First-principles data

[r2SCAN+rVV10] monoclinic Cl₆RbV (space group C2/m, no. 12): E_f = -1.53 eV atom⁻¹
[r2SCAN meta-GGA] In2O(AsO4) (space group P-1): calculated change in the smallest direct energy gap per unit volumetric strain = -6.78 eV, bulk modulus B = 87.7 GPa
[r2SCAN meta-GGA] orthorhombic B₁₀FeLa₂ (space group Pbam, no. 55): bulk elastic modulus = 183 GPa
[r2SCAN meta-GGA] rhombohedral AlCaGa₂Pt₄ (space group R3̄m, no. 166): E_f = -0.88 eV atom⁻¹